First-principles data

Formula & Symmetry & Case & Method & Remark & Result & expt. \\
\hline
zinc blende MgS & - & - & r2SCAN+D4 & - & average electronic part of the relative permittivity 3.761; polarization-averaged long-wavelength refractive index 1.939; optical anisotropy Δn (n_e − n_o) 0.000 & MgS (Fm-3m): refractive index = 2.268 (at 589 nm, 298 K); MgS (rock salt, Fm-3m): electronic permittivity = 5.1 \\
WNbC₂ & Pmm2, No. 25 & on the lattice of WMoC2 & PBEsol & without LO-TO splitting & top zone-centre optical mode 696 cm⁻¹ & - \\